Relaxed structures from a DFT study of N on C's site at the C core of the basal 90° Shockley partial in SiC (P63mc)

They can include metastable forms and reference structures, such as a clean host or a free molecule. Learned potentials proposed many of the starting structures, and made any amorphous part.

The defect in the dipole's cell (C447NSi448, charge +1, net moment 2 μB), relaxed in r2SCAN:
896
Lattice="19.5304 -20.1947 -1.4829 17.7455 20.1947 1.5496 0 0 12.3107" pbc="T T T"
C 6.988 -2.972 -0.064
Si 5.299 -2.254 -0.071
C 19.094 -17.97 -0.025
Si 20.895 -17.346 -0.021
C 20.979 -15.452 -0.001
C 15.686 -15.422 -0.01
Si 17.462 -14.799 -0.003
Si 22.774 -14.829 0.007
C 17.498 -12.907 0.016
C 22.813 -12.924 0.028
Si 15.736 -12.273 0.016
Si 21.041 -12.288 0.025
Si 26.388 -12.322 0.049
C 10.427 -10.409 0.023
C 15.736 -10.395 0.032
C 21.052 -10.393 0.041
Si 13.963 -9.775 0.032
Si 19.273 -9.761 0.041
C 8.647 -7.941 0.006
C 13.942 -7.898 0.048
Si 10.417 -7.338 0.03
C 10.405 -5.484 0.047
C 31.808 -5.319 0.029
Si 6.926 -4.842 -0.025
Si 28.177 -4.588 0.036
C 33.725 -2.812 -0.002
C 28.167 -2.61 0.001
Si 31.959 -2.156 -0.019
C 26.398 -10.403 0.053
Si 24.619 -9.754 0.051
C 19.252 -7.864 0.058
C 24.615 -7.835 0.064
C 29.971 -7.83 0.052
Si 15.698 -7.257 0.056
Si 21.023 -7.233 0.064
Si 26.398 -7.186 0.066
C 15.647 -5.374 0.078
C 20.971 -5.34 0.083
C 26.383 -5.262 0.079
Si 12.137 -4.809 0.073
Si 17.395 -4.727 0.084
Si 22.739 -4.697 0.092
C 12.075 -2.924 0.112
C 17.282 -2.835 0.105
C 22.627 -2.801 0.12
Si 10.308 -2.386 0.137
Si 15.484 -2.218 0.111
Si 20.798 -2.189 0.113
Si 26.232 -2.088 0.129
C 15.259 -0.334 0.135
C 20.589 -0.304 0.131
Si 18.778 0.324 0.118
Si 13.422 0.276 0.173
Si 24.05 0.376 0.187
C 25.862 -0.222 0.299
C 9.857 -0.558 0.41
C 8.266 -0.557 1.118
C 29.596 -0.198 1.305
C 2.884 -0.319 1.446
Si 4.693 0.297 1.42
Si 31.406 0.395 1.433
Si 18.24 -17.331 1.516
C 23.651 -15.471 1.545
C 18.324 -15.441 1.534
Si 14.833 -14.771 1.532
Si 20.108 -14.812 1.54
Si 7.765 -7.342 1.54
C 7.776 -5.486 1.525
C 4.415 -2.879 1.473
C 30.99 -2.76 1.533
Si 7.876 -2.39 1.457
Si 2.693 -2.215 1.471
Si 34.66 -2.188 1.532
Si 29.201 -2.065 1.503
C 34.862 -0.292 1.498
Si 36.67 0.334 1.513
C 4.915 2.185 1.457
C 31.581 2.278 1.503
Si 6.76 2.764 1.46
Si 33.359 2.887 1.517
Si 28.167 3.028 1.527
C 6.814 4.671 1.503
C 28.179 4.872 1.542
Si 29.948 5.458 1.541
C 12.205 9.774 1.549
Si 10.428 10.431 1.543
C 15.797 12.309 1.532
C 21.098 12.286 1.538
Si 17.582 12.931 1.53
Si 22.869 12.893 1.54
Si 12.239 12.969 1.529
C 17.638 14.825 1.511
C 22.902 14.768 1.52
Si 14.094 15.482 1.506
Si 19.429 15.452 1.509
C 19.542 17.35 1.482
Si 17.799 17.994 1.48
C 25.487 -12.951 1.582
C 14.855 -12.891 1.551
C 20.15 -12.914 1.56
Si 13.091 -12.265 1.552
Si 18.383 -12.282 1.559
Si 23.711 -12.299 1.573
C 13.086 -10.401 1.566
C 18.388 -10.394 1.576
C 23.725 -10.393 1.586
Si 11.312 -9.796 1.562
Si 16.614 -9.763 1.575
Si 21.942 -9.758 1.584
Si 27.29 -9.755 1.595
C 11.299 -7.934 1.569
C 16.59 -7.874 1.592
C 21.929 -7.853 1.6
C 27.294 -7.825 1.601
Si 13.053 -7.292 1.586
Si 18.353 -7.243 1.599
Si 23.707 -7.215 1.606
Si 29.078 -7.18 1.589
C 13.018 -5.419 1.608
C 18.298 -5.355 1.618
C 23.667 -5.313 1.625
C 29.09 -5.242 1.577
Si 9.539 -4.906 1.595
Si 14.753 -4.75 1.618
Si 20.056 -4.716 1.626
Si 25.446 -4.653 1.629
Si 30.92 -4.667 1.565
C 14.651 -2.858 1.646
C 19.941 -2.821 1.648
Si 18.131 -2.202 1.645
C 10.503 2.084 1.637
C 15.943 2.202 1.636
C 21.256 2.231 1.639
C 26.434 2.39 1.636
Si 12.302 2.766 1.632
Si 17.705 2.838 1.63
Si 22.989 2.883 1.641
C 12.236 4.668 1.596
C 17.618 4.726 1.605
C 22.925 4.764 1.608
Si 8.623 5.279 1.56
Si 14.02 5.328 1.596
Si 19.381 5.368 1.603
Si 24.664 5.438 1.595
C 8.634 7.212 1.554
C 13.992 7.237 1.575
C 19.341 7.26 1.581
C 24.645 7.306 1.577
C 29.953 7.324 1.56
Si 12.203 7.858 1.566
Si 17.559 7.88 1.576
Si 22.87 7.901 1.579
Si 28.18 7.93 1.563
C 17.55 9.771 1.557
C 22.857 9.772 1.563
Si 15.775 10.406 1.55
Si 21.088 10.401 1.557
Si 26.397 10.391 1.566
C 9.552 -3.076 1.651
C 25.357 -2.748 1.665
Si 12.864 -2.258 1.661
Si 23.493 -2.163 1.663
C 12.566 -0.378 1.736
C 17.93 -0.316 1.657
C 23.236 -0.28 1.713
Si 16.111 0.309 1.663
Si 21.427 0.341 1.673
Si 10.686 0.187 1.857
Si 26.613 0.55 1.871
Si 7.475 0.207 2.777
Si 28.841 0.557 2.816
C 5.599 -0.359 2.905
C 7.002 -2.976 3.008
Si 5.322 -2.252 2.994
C 32.217 -0.265 2.985
Si 2.047 0.322 2.987
Si 34.026 0.352 3.031
C 7.678 2.103 2.984
C 2.228 2.213 3.001
C 29.007 2.396 3.045
Si 4.045 2.829 3
Si 30.768 2.952 3.049
Si 5.927 5.327 3.045
C 14.97 14.84 3.049
Si 16.773 15.464 3.047
C 16.884 17.363 3.024
C 19.093 -17.969 3.054
Si 20.894 -17.344 3.058
C 20.979 -15.451 3.078
C 15.686 -15.422 3.067
Si 17.461 -14.799 3.075
Si 22.774 -14.828 3.086
C 17.497 -12.907 3.094
C 22.813 -12.923 3.107
Si 15.736 -12.272 3.093
Si 21.041 -12.288 3.103
Si 26.388 -12.322 3.128
C 10.428 -10.409 3.099
C 15.735 -10.395 3.11
C 21.052 -10.392 3.119
C 26.398 -10.403 3.132
Si 13.963 -9.775 3.108
Si 19.273 -9.761 3.118
Si 24.619 -9.754 3.129
C 8.647 -7.945 3.084
C 13.941 -7.897 3.123
C 19.252 -7.864 3.135
C 24.615 -7.835 3.142
C 29.971 -7.83 3.129
Si 10.419 -7.35 3.111
Si 15.697 -7.257 3.132
Si 21.023 -7.234 3.141
Si 26.398 -7.186 3.144
C 10.411 -5.502 3.131
C 31.808 -5.319 3.107
Si 6.93 -4.849 3.052
Si 28.177 -4.588 3.114
C 33.725 -2.812 3.076
C 28.167 -2.61 3.079
Si 31.958 -2.156 3.059
C 34.197 2.24 3.055
Si 9.543 2.689 3.134
C 9.526 4.623 3.115
C 14.938 4.709 3.14
C 20.28 4.74 3.147
C 25.548 4.835 3.135
C 30.81 4.82 3.075
Si 11.32 5.293 3.127
Si 16.712 5.354 3.139
Si 22.032 5.387 3.143
Si 27.301 5.474 3.092
C 11.31 7.216 3.107
C 16.673 7.252 3.118
C 21.998 7.271 3.121
C 27.296 7.332 3.1
Si 9.53 7.859 3.093
Si 14.885 7.871 3.111
Si 20.22 7.887 3.117
Si 25.52 7.92 3.112
C 9.536 9.783 3.083
C 14.882 9.771 3.092
C 20.207 9.77 3.099
C 25.511 9.78 3.106
Si 13.104 10.412 3.086
Si 18.437 10.404 3.093
Si 23.737 10.392 3.1
C 13.124 12.326 3.07
C 18.454 12.3 3.073
C 23.738 12.264 3.083
Si 14.917 12.942 3.067
Si 20.231 12.919 3.073
C 20.281 14.807 3.053
Si 22.061 15.422 3.053
C 15.647 -5.374 3.153
C 20.972 -5.341 3.16
C 26.383 -5.262 3.157
Si 12.139 -4.815 3.152
Si 17.395 -4.728 3.16
Si 22.74 -4.697 3.169
C 12.083 -2.931 3.193
C 17.283 -2.835 3.181
C 22.628 -2.801 3.197
Si 10.318 -2.405 3.22
Si 15.485 -2.218 3.185
Si 20.8 -2.189 3.189
Si 26.233 -2.089 3.207
C 15.262 -0.333 3.208
C 20.592 -0.304 3.206
Si 13.428 0.278 3.246
Si 18.782 0.324 3.192
C 13.249 2.17 3.18
C 18.614 2.216 3.172
C 23.872 2.263 3.186
Si 15.024 2.818 3.169
Si 20.361 2.855 3.172
Si 25.571 2.978 3.173
Si 24.051 0.377 3.265
C 25.864 -0.222 3.377
C 9.891 -0.573 3.511
C 8.304 -0.558 4.202
C 29.595 -0.198 4.383
C 4.43 -2.873 4.544
Si 7.89 -2.389 4.529
Si 2.705 -2.213 4.544
C 2.921 -0.318 4.511
Si 4.756 0.292 4.473
Si 31.406 0.395 4.511
C 4.933 2.182 4.528
Si 6.778 2.761 4.536
C 17.983 19.891 4.539
Si 18.24 -17.33 4.593
C 23.655 -15.475 4.621
C 18.324 -15.44 4.611
Si 14.833 -14.772 4.609
Si 20.108 -14.811 4.618
C 14.855 -12.892 4.629
C 20.149 -12.913 4.638
Si 13.091 -12.266 4.629
Si 18.382 -12.282 4.637
C 13.087 -10.403 4.644
Si 11.313 -9.801 4.641
C 11.302 -7.941 4.65
Si 7.765 -7.344 4.618
C 7.778 -5.489 4.603
Si 30.92 -4.667 4.643
C 30.99 -2.76 4.611
Si 34.659 -2.187 4.61
Si 29.2 -2.066 4.581
C 34.86 -0.292 4.576
Si 36.668 0.335 4.592
C 31.58 2.278 4.581
Si 33.358 2.887 4.595
Si 28.167 3.028 4.606
C 6.82 4.669 4.582
C 28.179 4.872 4.62
Si 8.627 5.282 4.638
Si 29.948 5.458 4.619
C 8.636 7.215 4.632
C 29.953 7.324 4.637
Si 12.205 7.861 4.644
Si 28.18 7.93 4.64
C 12.206 9.775 4.627
C 17.55 9.772 4.635
C 22.857 9.77 4.641
Si 10.429 10.431 4.621
Si 15.775 10.406 4.628
Si 21.088 10.4 4.635
Si 26.397 10.388 4.644
C 15.797 12.309 4.609
C 21.098 12.286 4.615
Si 17.581 12.931 4.608
Si 22.869 12.89 4.618
Si 12.239 12.969 4.607
C 17.637 14.824 4.59
C 22.904 14.766 4.597
Si 14.094 15.482 4.584
Si 19.428 15.451 4.588
C 19.54 17.348 4.564
Si 17.798 17.994 4.561
C 25.489 -12.955 4.661
Si 23.713 -12.301 4.651
C 18.388 -10.394 4.653
C 23.725 -10.394 4.664
Si 16.614 -9.763 4.652
Si 21.943 -9.758 4.662
Si 27.29 -9.755 4.673
C 16.589 -7.875 4.668
C 21.929 -7.853 4.678
C 27.295 -7.824 4.679
Si 13.055 -7.295 4.664
Si 18.353 -7.244 4.676
Si 23.707 -7.215 4.684
Si 29.078 -7.18 4.667
C 13.022 -5.423 4.686
C 18.299 -5.356 4.695
C 23.667 -5.313 4.702
C 29.09 -5.242 4.655
Si 9.543 -4.915 4.673
Si 14.756 -4.752 4.696
Si 20.057 -4.716 4.703
Si 25.446 -4.653 4.706
C 9.559 -3.087 4.731
C 14.66 -2.859 4.723
C 19.944 -2.822 4.724
C 25.357 -2.748 4.743
Si 12.875 -2.26 4.739
Si 18.135 -2.202 4.719
Si 23.492 -2.163 4.741
C 17.941 -0.316 4.729
Si 16.13 0.31 4.732
C 10.516 2.085 4.712
C 15.949 2.203 4.71
C 21.255 2.23 4.717
C 26.434 2.39 4.715
Si 12.312 2.769 4.708
Si 17.708 2.84 4.706
Si 22.988 2.883 4.719
C 12.241 4.672 4.673
C 17.62 4.728 4.682
C 22.925 4.764 4.686
Si 14.024 5.331 4.674
Si 19.382 5.368 4.681
Si 24.664 5.438 4.673
C 13.993 7.239 4.653
C 19.342 7.26 4.659
C 24.645 7.305 4.655
Si 17.56 7.881 4.654
Si 22.869 7.9 4.657
C 12.592 -0.376 4.811
C 23.235 -0.28 4.791
Si 21.426 0.341 4.75
Si 10.713 0.187 4.94
Si 26.614 0.55 4.951
Si 7.511 0.204 5.882
Si 28.84 0.556 5.895
C 5.626 -0.359 5.983
C 19.094 -17.97 6.129
Si 20.896 -17.345 6.132
C 15.686 -15.422 6.145
Si 6.936 -4.844 6.129
C 7.015 -2.969 6.085
Si 5.333 -2.25 6.069
Si 31.958 -2.156 6.137
C 32.217 -0.264 6.063
Si 2.063 0.321 6.054
Si 34.025 0.353 6.109
C 7.695 2.099 6.067
C 2.234 2.213 6.074
C 34.197 2.241 6.133
C 29.007 2.396 6.123
Si 4.054 2.824 6.072
Si 30.767 2.952 6.127
Si 5.932 5.319 6.125
C 13.124 12.327 6.148
Si 14.917 12.942 6.145
C 14.97 14.84 6.127
C 20.285 14.809 6.13
Si 22.066 15.425 6.129
Si 16.772 15.464 6.125
C 16.882 17.363 6.103
C 20.979 -15.452 6.153
Si 17.461 -14.799 6.153
Si 22.774 -14.83 6.162
C 17.498 -12.907 6.172
C 22.813 -12.925 6.184
Si 15.736 -12.273 6.171
Si 21.041 -12.288 6.181
Si 26.389 -12.323 6.204
C 10.428 -10.409 6.179
C 15.736 -10.395 6.187
C 21.052 -10.393 6.197
C 26.399 -10.403 6.209
Si 13.963 -9.776 6.186
Si 19.273 -9.761 6.196
Si 24.619 -9.754 6.206
C 8.647 -7.945 6.164
C 13.943 -7.9 6.201
C 19.251 -7.864 6.213
C 24.615 -7.835 6.22
C 29.971 -7.83 6.207
Si 10.421 -7.353 6.19
Si 15.698 -7.259 6.21
Si 21.023 -7.234 6.219
Si 26.398 -7.186 6.221
C 10.416 -5.507 6.209
C 15.65 -5.376 6.23
C 20.971 -5.341 6.238
C 26.383 -5.262 6.235
C 31.807 -5.319 6.184
Si 12.144 -4.82 6.229
Si 17.398 -4.729 6.237
Si 22.739 -4.697 6.247
Si 28.177 -4.588 6.192
C 33.724 -2.812 6.154
C 28.167 -2.61 6.157
Si 9.559 2.693 6.21
Si 15.032 2.822 6.245
C 9.532 4.625 6.191
C 14.943 4.713 6.218
C 20.28 4.739 6.225
C 25.548 4.835 6.213
C 30.81 4.82 6.153
Si 11.324 5.296 6.203
Si 16.714 5.356 6.216
Si 22.032 5.387 6.221
Si 27.301 5.474 6.17
C 11.312 7.218 6.184
C 16.674 7.253 6.196
C 21.998 7.271 6.199
C 27.296 7.332 6.178
Si 9.53 7.859 6.171
Si 14.886 7.872 6.189
Si 20.22 7.887 6.196
Si 25.52 7.92 6.19
C 9.536 9.783 6.161
C 14.882 9.772 6.17
C 20.208 9.77 6.177
C 25.511 9.778 6.184
Si 13.104 10.413 6.164
Si 18.437 10.405 6.171
Si 23.737 10.391 6.178
C 18.455 12.3 6.151
C 23.738 12.263 6.161
Si 20.232 12.92 6.15
C 12.095 -2.937 6.267
C 17.291 -2.837 6.257
C 22.628 -2.801 6.275
Si 10.331 -2.407 6.291
Si 15.499 -2.22 6.259
Si 20.799 -2.19 6.267
Si 26.232 -2.088 6.285
C 15.299 -0.334 6.273
C 20.59 -0.304 6.285
Si 13.489 0.282 6.298
Si 18.78 0.324 6.271
Si 24.05 0.376 6.343
C 13.264 2.174 6.253
C 18.612 2.215 6.251
C 23.871 2.263 6.264
Si 20.36 2.854 6.251
Si 25.57 2.978 6.251
C 25.862 -0.222 6.455
C 9.929 -0.573 6.575
C 8.337 -0.556 7.335
C 29.598 -0.198 7.461
Si 4.754 0.291 7.542
C 4.432 -2.872 7.617
Si 7.905 -2.386 7.609
Si 2.706 -2.213 7.618
C 2.92 -0.318 7.583
Si 31.406 0.394 7.589
C 4.936 2.179 7.603
Si 6.785 2.739 7.62
C 19.545 17.349 7.637
Si 17.802 17.995 7.635
C 17.992 19.891 7.61
Si 18.241 -17.331 7.67
C 23.654 -15.476 7.697
C 18.324 -15.441 7.689
Si 14.833 -14.772 7.687
Si 20.108 -14.812 7.695
C 25.487 -12.954 7.736
C 14.855 -12.891 7.707
C 20.149 -12.914 7.715
Si 13.091 -12.266 7.707
Si 18.383 -12.282 7.714
Si 23.712 -12.301 7.727
C 13.087 -10.401 7.722
C 18.388 -10.394 7.731
C 23.725 -10.394 7.741
Si 11.313 -9.799 7.721
Si 16.614 -9.763 7.73
Si 21.942 -9.758 7.74
C 11.302 -7.938 7.732
C 16.589 -7.875 7.747
Si 7.766 -7.34 7.697
Si 13.057 -7.297 7.742
Si 29.078 -7.18 7.745
C 7.779 -5.483 7.683
C 29.09 -5.242 7.732
Si 9.547 -4.916 7.748
Si 30.92 -4.666 7.72
C 30.99 -2.76 7.688
Si 34.66 -2.187 7.687
Si 29.201 -2.065 7.658
C 34.863 -0.292 7.652
Si 36.672 0.335 7.665
C 31.58 2.278 7.659
Si 33.358 2.887 7.673
Si 28.167 3.028 7.683
C 6.825 4.655 7.665
C 12.247 4.677 7.75
C 28.179 4.872 7.698
Si 8.63 5.277 7.716
Si 29.948 5.458 7.697
C 8.636 7.211 7.71
C 13.995 7.241 7.73
C 19.342 7.26 7.738
C 24.645 7.305 7.733
C 29.953 7.324 7.715
Si 12.205 7.86 7.722
Si 17.56 7.881 7.732
Si 22.869 7.9 7.735
Si 28.18 7.929 7.718
C 12.206 9.775 7.705
C 17.551 9.772 7.713
C 22.857 9.771 7.72
Si 10.429 10.431 7.699
Si 15.776 10.406 7.706
Si 21.088 10.401 7.713
Si 26.397 10.388 7.722
C 15.797 12.309 7.687
C 21.099 12.287 7.693
Si 17.582 12.931 7.686
Si 22.871 12.893 7.695
Si 12.239 12.969 7.685
C 17.639 14.825 7.667
C 22.908 14.769 7.674
Si 14.094 15.482 7.662
Si 19.43 15.452 7.664
Si 27.291 -9.755 7.751
C 21.929 -7.853 7.756
C 27.295 -7.825 7.757
Si 18.353 -7.244 7.754
Si 23.707 -7.215 7.761
C 13.027 -5.428 7.762
C 18.299 -5.356 7.774
C 23.667 -5.313 7.78
Si 14.761 -4.755 7.773
Si 20.057 -4.716 7.781
Si 25.445 -4.653 7.784
C 9.568 -3.093 7.798
C 14.674 -2.864 7.797
C 19.943 -2.822 7.803
C 25.356 -2.748 7.821
Si 12.898 -2.265 7.806
Si 18.134 -2.203 7.8
Si 23.492 -2.163 7.819
C 12.687 -0.376 7.839
C 17.936 -0.317 7.813
Si 16.122 0.308 7.818
Si 21.425 0.34 7.829
C 10.541 2.091 7.776
C 15.946 2.201 7.792
C 21.255 2.23 7.795
C 26.434 2.39 7.792
Si 12.324 2.78 7.782
Si 17.706 2.838 7.786
Si 22.988 2.883 7.797
C 17.619 4.727 7.761
C 22.924 4.764 7.764
Si 14.028 5.334 7.751
Si 19.381 5.368 7.759
Si 24.664 5.438 7.751
C 23.234 -0.28 7.869
Si 10.87 0.204 7.919
Si 26.614 0.55 8.03
Si 7.499 0.169 9.044
Si 28.839 0.556 8.971
Si 5.324 -2.244 9.144
C 5.601 -0.357 9.055
C 32.219 -0.265 9.14
Si 2.058 0.321 9.126
C 2.232 2.211 9.149
Si 4.05 2.822 9.147
C 19.094 -17.97 9.207
Si 20.895 -17.346 9.209
C 20.98 -15.453 9.231
C 15.686 -15.423 9.223
Si 17.462 -14.799 9.23
Si 22.774 -14.83 9.238
C 17.498 -12.907 9.249
Si 15.736 -12.273 9.249
C 8.648 -7.941 9.241
Si 6.94 -4.828 9.209
C 7.019 -2.943 9.167
C 33.725 -2.812 9.231
C 28.167 -2.609 9.235
Si 31.959 -2.156 9.215
Si 34.027 0.352 9.185
C 7.698 2.066 9.169
C 34.198 2.24 9.21
C 29.007 2.396 9.201
Si 30.767 2.952 9.204
C 30.81 4.82 9.231
Si 5.93 5.322 9.198
Si 27.301 5.474 9.247
Si 9.53 7.857 9.249
C 9.536 9.782 9.238
C 14.882 9.771 9.248
Si 13.104 10.412 9.242
Si 18.438 10.405 9.249
C 13.124 12.326 9.226
C 18.456 12.301 9.228
C 23.739 12.266 9.239
Si 14.917 12.942 9.223
Si 20.233 12.921 9.228
C 14.97 14.84 9.204
C 20.287 14.81 9.207
Si 22.068 15.428 9.204
Si 16.773 15.464 9.201
C 16.884 17.363 9.178
C 22.813 -12.925 9.261
Si 21.041 -12.288 9.258
Si 26.389 -12.323 9.281
C 10.428 -10.409 9.257
C 15.736 -10.395 9.265
C 21.052 -10.393 9.274
C 26.398 -10.404 9.286
Si 13.963 -9.775 9.265
Si 19.273 -9.761 9.274
Si 24.619 -9.754 9.284
C 13.942 -7.898 9.281
C 19.251 -7.864 9.291
C 24.615 -7.835 9.297
C 29.971 -7.831 9.285
Si 10.42 -7.343 9.271
Si 15.698 -7.258 9.289
Si 21.023 -7.234 9.297
Si 26.398 -7.186 9.299
C 10.414 -5.492 9.293
C 15.649 -5.376 9.31
C 20.971 -5.341 9.317
C 26.383 -5.262 9.312
C 31.808 -5.319 9.262
Si 12.152 -4.823 9.304
Si 17.396 -4.728 9.317
Si 22.739 -4.697 9.325
Si 28.177 -4.588 9.269
C 12.114 -2.952 9.338
C 17.287 -2.836 9.338
Si 10.357 -2.405 9.336
Si 15.491 -2.22 9.344
Si 20.798 -2.189 9.346
C 13.25 2.168 9.338
C 18.612 2.215 9.33
C 23.871 2.263 9.342
Si 9.56 2.672 9.282
Si 15.024 2.816 9.327
Si 20.36 2.854 9.329
Si 25.57 2.977 9.329
C 9.531 4.612 9.266
C 14.939 4.709 9.297
C 20.28 4.739 9.303
C 25.548 4.835 9.291
Si 11.322 5.289 9.281
Si 16.712 5.353 9.295
Si 22.031 5.387 9.299
C 11.311 7.214 9.262
C 16.673 7.252 9.274
C 21.998 7.271 9.277
C 27.296 7.332 9.256
Si 14.885 7.871 9.268
Si 20.22 7.887 9.274
Si 25.52 7.921 9.268
C 20.208 9.771 9.255
C 25.511 9.78 9.263
Si 23.737 10.393 9.256
C 22.627 -2.801 9.353
Si 26.232 -2.088 9.363
C 15.276 -0.335 9.368
C 20.589 -0.304 9.364
Si 13.449 0.275 9.4
Si 18.778 0.323 9.352
Si 24.049 0.376 9.421
C 10.292 -0.573 9.456
C 25.86 -0.222 9.532
C 29.598 -0.198 10.538
N 7.873 -0.565 10.597
Si 4.724 0.288 10.627
Si 18.241 -17.331 10.748
C 4.426 -2.871 10.696
Si 7.846 -2.335 10.717
Si 2.7 -2.214 10.696
Si 29.201 -2.065 10.736
C 2.902 -0.32 10.66
C 34.863 -0.292 10.729
Si 36.672 0.334 10.743
Si 31.407 0.394 10.666
C 4.926 2.178 10.681
C 31.581 2.278 10.736
Si 6.769 2.759 10.693
C 6.817 4.667 10.735
C 17.639 14.825 10.744
Si 14.094 15.482 10.739
Si 19.43 15.453 10.74
C 19.544 17.349 10.712
Si 17.801 17.995 10.711
C 17.99 19.891 10.686
C 23.652 -15.474 10.774
C 18.325 -15.441 10.766
Si 14.833 -14.772 10.765
Si 20.109 -14.813 10.773
C 25.487 -12.951 10.813
C 14.855 -12.891 10.784
C 20.15 -12.914 10.793
Si 13.091 -12.265 10.785
Si 18.383 -12.282 10.792
Si 23.711 -12.3 10.805
C 13.087 -10.401 10.8
C 18.388 -10.394 10.809
C 23.725 -10.393 10.818
Si 11.312 -9.798 10.798
Si 16.614 -9.763 10.808
Si 21.942 -9.758 10.817
Si 27.29 -9.756 10.828
C 11.302 -7.937 10.808
C 16.59 -7.875 10.826
C 21.929 -7.853 10.833
C 27.295 -7.825 10.834
Si 7.768 -7.333 10.773
Si 13.056 -7.294 10.822
Si 18.353 -7.243 10.832
Si 23.707 -7.215 10.839
Si 29.078 -7.18 10.822
C 7.779 -5.473 10.759
C 13.023 -5.424 10.846
C 29.09 -5.242 10.81
Si 9.534 -4.872 10.822
Si 30.92 -4.666 10.798
C 30.99 -2.76 10.766
Si 34.66 -2.188 10.764
Si 33.359 2.887 10.75
Si 28.167 3.028 10.761
C 12.236 4.664 10.829
C 17.618 4.726 10.839
C 22.924 4.764 10.841
C 28.179 4.872 10.775
Si 8.626 5.274 10.79
Si 14.02 5.327 10.83
Si 19.381 5.367 10.837
Si 24.664 5.438 10.828
Si 29.948 5.458 10.774
C 8.636 7.209 10.786
C 13.992 7.236 10.808
C 19.341 7.259 10.815
C 24.645 7.306 10.811
C 29.953 7.325 10.793
Si 12.203 7.857 10.8
Si 17.559 7.88 10.81
Si 22.87 7.901 10.812
Si 28.18 7.93 10.796
C 12.206 9.773 10.783
C 17.55 9.772 10.79
C 22.857 9.772 10.797
Si 10.429 10.43 10.776
Si 15.775 10.406 10.784
Si 21.089 10.403 10.791
Si 26.397 10.391 10.8
C 15.798 12.309 10.765
C 21.101 12.29 10.771
Si 17.582 12.932 10.763
Si 22.873 12.898 10.772
Si 12.239 12.969 10.762
C 22.912 14.778 10.752
C 18.299 -5.355 10.852
C 23.667 -5.313 10.858
Si 14.756 -4.751 10.853
Si 20.056 -4.716 10.859
Si 25.446 -4.653 10.862
C 9.538 -3.013 10.864
C 14.658 -2.859 10.88
C 19.941 -2.821 10.882
C 25.357 -2.749 10.898
Si 12.871 -2.26 10.892
Si 18.131 -2.202 10.879
Si 23.492 -2.163 10.897
C 17.932 -0.316 10.893
C 23.234 -0.28 10.947
Si 16.115 0.308 10.901
Si 21.425 0.341 10.907
C 10.498 2.082 10.868
C 15.944 2.201 10.871
C 21.255 2.23 10.873
C 26.434 2.39 10.869
Si 12.302 2.759 10.866
Si 17.705 2.838 10.864
Si 22.988 2.883 10.874
C 12.581 -0.381 10.965
Si 10.658 0.187 11.055
Si 26.614 0.55 11.105
Si 28.839 0.556 12.047
Si 7.317 0.192 12.079
C 5.504 -0.356 12.19
C 32.218 -0.265 12.218
Si 2.052 0.32 12.211
C 7.649 2.08 12.221
C 2.229 2.21 12.229
Si 4.045 2.824 12.228
Si 34.027 0.352 12.263
C 34.198 2.24 12.288
C 29.007 2.396 12.278
Si 30.768 2.952 12.282
C 9.519 4.611 12.348
C 30.81 4.82 12.308
Si 5.927 5.326 12.275
Si 27.301 5.474 12.325
C 11.308 7.212 12.34
C 27.295 7.332 12.333
Si 9.529 7.856 12.326
Si 14.884 7.87 12.344
Si 25.52 7.921 12.346
C 9.536 9.782 12.316
C 14.881 9.77 12.325
C 20.208 9.771 12.332
C 25.511 9.781 12.339
Si 13.104 10.412 12.319
Si 18.437 10.405 12.326
Si 23.738 10.395 12.333
C 13.124 12.326 12.303
C 18.456 12.301 12.306
C 23.741 12.27 12.316
Si 14.917 12.942 12.3
Si 20.232 12.921 12.305
C 14.97 14.84 12.282
C 20.284 14.81 12.285
Si 22.065 15.428 12.283
Si 16.773 15.464 12.279
C 16.884 17.363 12.255
C 13.245 2.167 12.416
C 18.612 2.216 12.407
C 23.872 2.263 12.419
Si 9.527 2.672 12.367
Si 15.02 2.815 12.404
Si 20.36 2.854 12.406
Si 25.57 2.978 12.406
C 14.937 4.707 12.374
C 20.28 4.739 12.38
C 25.548 4.835 12.368
Si 11.316 5.285 12.359
Si 16.71 5.353 12.372
Si 22.031 5.387 12.376
C 16.672 7.251 12.351
C 21.998 7.271 12.354
Si 20.22 7.887 12.351
C 17.986 19.891 13.766
